Computed values

Calculations on Na substituting for Ca (11-fold site) in Ca2Pd3Sn2 [R3m] (25% Na) with HSE yield an average DOS within approximately ±0.4 eV of the Fermi level of 0.392 states/eV per atom.
Calculations on the Al_Ga defect in Ga2 Sc1 Zn2 [I4/mmm] (1/10 substitution) with HSE yield an average DOS within approximately ±0.4 eV of the Fermi level of 0.202 states/eV per atom.
Calculations on the W_Mo defect in β-MoB₂ [R-3m] (1/8 substitution) with GGA-PBEsol yield an average DOS within approximately ±0.4 eV of the Fermi level of 0.290 states/eV per atom.
Calculations on the Fe_Pt defect (site 5 of 5) in ordered PtSe₁.₈Te₀.₂ [P1] (1/10 substitution) with HSE yield an average DOS within approximately ±0.4 eV of the Fermi level of 0.117 states/eV per atom, a spin polarization near EF of -0.75 %, a net spin magnetic moment per cell of 0.943 Bohr magnetons and a maximum atom-resolved spin moment of 1.496 Bohr magnetons.
Calculations on Ag1 Au1 Sr1 [Pnma] with MS1 yield an average DOS within approximately ±0.4 eV of the Fermi level of 0.335 states/eV per atom.
With GGA-PBEsol, we obtain for the Ag_Al defect in Al1 Cu2 Ti1 [Fm-3m] (1/8 substitution) an average DOS within approximately ±0.4 eV of the Fermi level of 0.401 states/eV per atom.
Calculations on the Cd_In defect (site 2 of 2) in In1 Zr3 [P6₃/mmc] (1/8 substitution) with GGA-PBEsol yield an average DOS within approximately ±0.4 eV of the Fermi level of 0.947 states/eV per atom.
With r²SCAN+D3(BJ), we obtain for the Oᵢ⁰ defect in As1 Hf1 Mo1 [P31m] (simulation box of 27 atoms) an average DOS within approximately ±0.4 eV of the Fermi level of 0.366 states/eV per atom.
With vdW-DF2, we obtain for a neutral Se vacancy in La3PSe2 [P-3m1] (24-atom cell) an average DOS within approximately ±0.4 eV of the Fermi level of 0.773 states/eV per atom.
With HSE06+D3(BJ), we obtain for the Bi_Zr defect (next to 6 Te) in Se2 Te4 Zr3 [P-3m1] (1/12 substitution) an average DOS within approximately ±0.4 eV of the Fermi level of 0.208 states/eV per atom.
With SOGGA, we obtain for the Al_Zn defect in Co3 Sc4 Zn1 [P4/mmm] (1/4 substitution) an average DOS within approximately ±0.4 eV of the Fermi level of 0.608 states/eV per atom, a spin polarization near EF of 6.18 % and a maximum atom-resolved spin moment of 0.540 Bohr magnetons.
Calculations on YPt2Ni3 [P6/mmm] with HSE yield an average DOS within approximately ±0.4 eV of the Fermi level of 0.390 states/eV per atom.
With GGA-PBEsol, we obtain for the Cd_Mg defect (site 1 of 3) in Ga2 Mg6 Sr1 [P4/mmm] (1/24 substitution) an average DOS within approximately ±0.4 eV of the Fermi level of 0.396 states/eV per atom.
Calculations on a neutral Ni-on-Co antisite in CoNi6Sb [P4/mmm] (32-atom cell) with r²SCAN yield an average DOS within approximately ±0.4 eV of the Fermi level of 0.913 states/eV per atom, a spin polarization near EF of -61.60 %, a net spin magnetic moment per cell of 17.83 Bohr magnetons and a maximum atom-resolved spin moment of 2.122 Bohr magnetons.
With GGA-PBEsol, we obtain for the Oᵢ⁰ defect in C1 Hf2 Rh6 [Fm-3m] (simulation box of 36 atoms) an average DOS within approximately ±0.4 eV of the Fermi level of 0.565 states/eV per atom.
Calculations on Ga1 Pt2 Ti1 [Pmmn] with HSE yield an average DOS within approximately ±0.4 eV of the Fermi level of 0.402 states/eV per atom.
Calculations on Mo2Ir3Pt3 [Pm] with LDA yield an average DOS within approximately ±0.4 eV of the Fermi level of 1.005 states/eV per atom.
With LDA, we obtain for the Br_B defect in AlB2-type NbB₂ [P6/mmm] (with 25% bromine) an average DOS within approximately ±0.4 eV of the Fermi level of 0.438 states/eV per atom.
Calculations on W substituting for Ta (next to 2 Ag, 7 Al, 3 Cu and 4 Ta) in Ta2AgCuAl2 [Pm] (1 in 12) with r²SCAN (remark: doubtful: the average over energy may be far from the value at the Fermi level itself, and can even change the other way) yield an average DOS within approximately ±0.4 eV of the Fermi level of 0.517 states/eV per atom.
Calculations on the Bi_Y defect (next to 2 As and 4 Se) in As1 Se3 Y4 [I4/mmm] (1/16 substitution) with r²SCAN yield an average DOS within approximately ±0.4 eV of the Fermi level of 0.390 states/eV per atom.
Calculations on Mo3 Nb1 S4 Se4 [P-6m2] with BEEF-vdW yield an average DOS within approximately ±0.4 eV of the Fermi level of 0.248 states/eV per atom.
Calculations on the Cd_In defect (site 1 of 2) in Al4 In2 N3 P3 [P1] (1/4 substitution) with GGA-PBEsol yield an average DOS within approximately ±0.4 eV of the Fermi level of 0.161 states/eV per atom.
With MS-PBEl, we obtain for a neutral Ga vacancy (7-fold site) in BaCo2Ga3 [Cmcm] (24-atom cell) an average DOS within approximately ±0.4 eV of the Fermi level of 0.595 states/eV per atom, a spin polarization near EF of -17.51 %, a net spin magnetic moment per cell of 7.606 Bohr magnetons and a maximum atom-resolved spin moment of 1.378 Bohr magnetons.
Calculations on In substituting for Pd in L11 PdAg [R-3m] (1 in 16) with SOGGA (remark: doubtful) yield an average DOS within approximately ±0.4 eV of the Fermi level of 0.470 states/eV per atom.
With GGA-PBEsol, we obtain for the As_C defect (next to 3 Nb and 1 Si) in C4 Mo2 Nb1 Si1 [P3m1] (1/16 substitution) an average DOS within approximately ±0.4 eV of the Fermi level of 0.487 states/eV per atom.
With HSE, we obtain for the Au_Zr⁰ defect (14-fold site) in Au1 Pd1 Zr4 [P4/mmm] (simulation box of 24 atoms) an average DOS within approximately ±0.4 eV of the Fermi level of 0.621 states/eV per atom.
With HSE12s, we obtain for the H_O defect in tetragonal SrCuO₂ (1/16 substitution) an average DOS within approximately ±0.4 eV of the Fermi level of 0.139 states/eV per atom.
Calculations on Zr12NiSi11 [Imm2] with LDA yield an average DOS within approximately ±0.4 eV of the Fermi level of 0.456 states/eV per atom.
With optPBE-vdW, we obtain for the V_Si⁰ defect (next to 4 Ge, 1 Mo, 1 Si and 4 W) in ordered W₀.₅Mo₀.₅Ge₀.₅Si₁.₅ [P4/mmm] (simulation box of 48 atoms) an average DOS within approximately ±0.4 eV of the Fermi level of 0.273 states/eV per atom.
Calculations on ordered W₀.₅Mo₀.₅Pt [P4/mmm] with HSE yield an average DOS within approximately ±0.4 eV of the Fermi level of 0.541 states/eV per atom.
With r²SCAN, we obtain for the Hᵢ⁰ defect in Al1 Ir2 Mo12 Pt1 [Pmm2] (simulation box of 32 atoms) an average DOS within approximately ±0.4 eV of the Fermi level of 0.802 states/eV per atom.
With r²SCAN+SOC, we obtain for the Nb_Al⁰ defect in Al1 Nb1 Pd2 [P4/mmm] (simulation box of 32 atoms) an average DOS within approximately ±0.4 eV of the Fermi level of 0.659 states/eV per atom.